ScYSb₄ (space group No. 38); DFT (PBE); density of states within about 0.2 eV of the Fermi level: 0.541 states/eV per atom